Calculations on a neutral N vacancy (next to 3 In and 3 Sc) in Sc2InN3 [P-3m1] (24-atom cell) with PBEsol yield a calculated widest gap near the Fermi level of 0.614 eV and a calculated gap between filled and empty levels of 0.000 eV.
Calculations on MoReSe4 [Cm] with rev-vdW-DF2 yield a calculated band gap of 0.00 eV.
Calculations on potarite (PdHg) with LDA yield a lattice constant a of 2.987 Å, a lattice constant c of 3.700 Å, a density of 15.45 g/cm³, a mean distance to the nearest neighbour of 2.808 Å and a shortest distance between two atoms of 2.808 Å. Measurements on PdHg (P4/mmm) find a = 3.02, c = 3.706 Å (potarite, tetragonal) and a density of 14.88 g/cm³ (potarite, measured on natural mineral).
Calculations on a 2D sheet of yttrium monobromide [P-3m1] (2 layers) with r2SCAN+D3(BJ) yield a work function of 4.51 eV.
With r2SCAN+D3(BJ)-ATM, we obtain for ordered Sn0.25Ge0.75(11-20) [R3m] (4.2 Å film, hydrogen-capped) an electron affinity of 3.29 eV.
With PBEsol, we obtain for a neutral Se vacancy in Mg3S2Se [I-4m2] (30-atom cell, from the pure elements) a defect formation energy of 3.79 eV.
Calculations on NiCdZnSn(11-20) [P3m1] (4.2 Å film) with PBE yield a calculated band gap of 0.00 eV.
Calculations on the (100) surface of Ge3Si2C [Imm2] (3.6 Å film) with PW91 (remark: doubtful: it includes the strain energy of another functional's geometry) yield a surface energy of 0.80 J/m2.
With PBEsol, we obtain for a Ba(Rb) center in CsRbNiF6 [F-43m] (1 in 4) a substitution energy of -3.83 eV.
Calculations on zinc telluride [F-43m] with HSE06 yield a calculated band gap of 2.15 eV. In the lab, it shows a band gap of 2.25 eV (zinc blende).
Calculations on the (110) surface of α-CsCl [Pm-3m] (11.5 Å film) with HSE06@PBE yield an ionization energy of 6.43 eV. When CsCl (Pm-3m) is measured, the ionisation energy is 7.71 eV (photoelectric threshold).
With vdW-DF, we obtain for Li4GeS3O [Cmc21] a volume of 17.5 Å³/atom.